Calculated properties

cubic Fe [Im-3m] (pure shear stress on the (110) plane in the [1-11] direction) was studied in DFT (PBEsol), where its total magnetic moment per 1-atom cell at 0% shear strain equals 2.1 μ_B, its total magnetic moment per 1-atom cell at 1.4% shear strain equals 2.1 μ_B, its total magnetic moment per 1-atom cell at 3.5% shear strain equals 2.1 μ_B, its total magnetic moment per 1-atom cell at 7% shear strain equals 2.11 μ_B, its total magnetic moment per 1-atom cell at 10.5% shear strain equals 2.13 μ_B and its total magnetic moment per 1-atom cell at 14% shear strain equals 2.16 μ_B.